First-principles data

When Cd3MgTe4 (010) [Amm2, orthorhombic] (terminated by half a layer of Cd2Te2, with MgCdTe2 beneath) is calculated with r2SCAN+rVV10, the outer atoms move out from slab middle (Te) is 0.20 Å and the outer atoms move out from slab middle (Cd) is -0.64 Å.
When the (130) surface of Na2LiGaAs2 [Cmce] (ending in Na over As, Na, LiGa, As, Na and As) is calculated with r2SCAN meta-GGA, the outer atoms move out from slab middle (Na) is -0.16 Å.